Q: What does PBEsol give for Pca2₁ ZrO2 with Y on 6.25% and Mo on 3.12% of the cation sites (zero stress, single Zr29Y2MoO64 SQS, single domain, axis 1 ∥ long axis, axis 3 ∥ P (fluorite reference)) (remark: not checked against measurements)?
A: The elastic constant C11 is 333 GPa, the elastic constant C22 is 357 GPa, the elastic constant C33 is 350 GPa, the elastic constant C23 is 119 GPa, the elastic constant C13 is 102 GPa and the elastic constant C12 is 130 GPa.

Task: estimate the LDA result for Hf0.5Zr0.5O2 (polar orthorhombic Pca2₁) doped with Ba on 6.25% of the cation sublattice and charge-balanced by vacancies on 3.12% of O sites (single-domain (001) epitaxial film at 0% in-plane biaxial strain, single Hf15Zr15Ba2O62 SQS, 1 ∥ long axis, 3 ∥ polarization defined relative to the fluorite phase) (remark: not checked against measurements).
Answer: elastic constant C11 371 GPa, elastic constant C22 328 GPa, elastic constant C33 333 GPa, elastic constant C23 109 GPa, elastic constant C13 118 GPa and elastic constant C12 143 GPa

Task: estimate the LDA result for polar orthorhombic (Pca21) HfO2 with Sr on 3.12% of the cation sites, compensating vacancies on 1.56% of the O sites and uncompensated vacancies on 1.56% of the O sites (stress-free, one quasi-random Hf31SrO62 cell, single domain, axis 1 the long one and 3 along the polarization as counted from fluorite) (remark: not checked against measurements).
Answer: elastic constant C11 401 GPa, elastic constant C22 381 GPa, elastic constant C33 373 GPa, elastic constant C23 130 GPa, elastic constant C13 131 GPa and elastic constant C12 162 GPa

Task: estimate the LDA result for In-substituted wurtzite ZnO (cation-site fraction 8.33%) with compensating cation vacancies (cation-site fraction 4.17%) (fully relaxed, single Zn42In4O48 SQS, single domain) (remark: not checked against measurements).
Answer: elastic constant C11 189 GPa, elastic constant C12 119 GPa, elastic constant C13 100 GPa, elastic constant C33 162 GPa and elastic constant C44 36 GPa